With HISS, we obtain for N_O near the a-SiO2/a-InGaZnO4 interface (model 2) (at a depth of 1.5 Å in amorphous InGaZnO4 from interface 1) (remark: one site in one model; one charge is only metastable; the glass itself may hold the carrier; the defect moves or rebonds away from this site; a nearby site is lower; a lower state of another sort isn't counted; includes a wider rearrangement of the stack; an unsure charge correction; the same calculation in HSE06 missed its lab check) a thermodynamic charge-state transition energy (+4/+3) measured from the valence band top of amorphous InGaZnO4 of 4.04 eV.